Within PBEsol, CsK$_4$H$_5$ (110) (space group C2/m) (11.5 Å film) is found to have a γ$_{surf}$ of 0.31 J/m2.
Within rSCAN, HfGeO$_4$ (100) (space group P-42$_1$m) (11.6 Å film) (remark: doubtful: it includes the strain energy of another functional's geometry) is found to have a γ$_{surf}$ of 1.31 J/m2.
Within HSE06, Mg$_6$Pt$_2$Ag (10-10) (space group P-3m1) (15.9 Å film) (remark: doubtful: it includes the strain energy of another functional's geometry) is found to have a γ$_{surf}$ of 1.02 J/m2.
ScRuNiSi$_2$ (100) (space group I-4m2) (7.7 Å film) was studied in SevenNet-0 (machine-learned potential), where its γ$_{surf}$ equals 1.57 J/m2.
Within HSE06, the (0001) surface of MgNi3 (space group P63/mmc) (8.2 Å film) (remark: doubtful: it includes the strain energy of another functional's geometry) is found to have a γ$_{surf}$ of 1.16 J/m2.
Co$_3$NiCu$_3$ (010) (space group Imm2) (5.2 Å film) was studied in EAM (force field), where its γ$_{surf}$ equals 1.81 J/m2.
Ti$_3$MoRh$_2$ (110) (space group P4/mmm) (6.6 Å film) was studied in SevenNet-0 (machine-learned potential), where its γ$_{surf}$ equals 1.74 J/m2.
Within r²SCAN, Y$_2$Sc$_3$ (110) (space group I4/mmm) (4.8 Å film) (remark: doubtful: it includes the strain energy of another functional's geometry) is found to have a γ$_{surf}$ of 1.06 J/m2.